Task: estimate the r2SCAN+rVV10 result for a free-standing (-111) slab of monoclinic (P21/c) ZrO2 with 6 cation layers (unpassivated, 44 Å² cell containing 2 In_Zr and 1 oxygen vacancy, dopants in the second cation layer from the surface) (remark: not checked against measurements; includes a move of the O vacancy to the surface).
Answer: E_sol per In (bixbyite In2O3 → monoclinic ZrO2) 0.707 eV per In and change in vacuum-level offset upon doping (face nearer the dopants minus far face) -0.72 eV

Q: What does LDA on r2SCAN+rVV10 geometries give for an unsupported ultrathin film of rutile-phase TiO2 (P42/mnm) consisting of 6 cation planes parallel to (110) (2×1 supercell, non-passivated, 2 In_Ti and 1 V_O in each 38 Å² cell, dopants placed in the interior (middle) layers) (remark: not checked against measurements)?
A: The solution energy (taking up bixbyite In2O3 and giving off rutile TiO2) is 1.328 eV per In and the absolute difference in vacuum-level step between the doped and undoped films is 0.22 eV.